compound	symmetry	theory	remark	VRH shear modulus G [GPa]	Young's modulus (Voigt–Reuss–Hill average) [GPa]	second-order elastic constant C11 [GPa]	second-order elastic constant C12 [GPa]	second-order elastic constant C13 [GPa]	second-order elastic constant C33 [GPa]
Ni4AgCuSn2	P4/mmm, no. 123	SevenNet-l3i5 (machine-learned potential)	doubtful: it relaxed to a cell whose proportions differ from the given one's by over 8%	34.65	95.98	189.1	96.07	131.5	156.1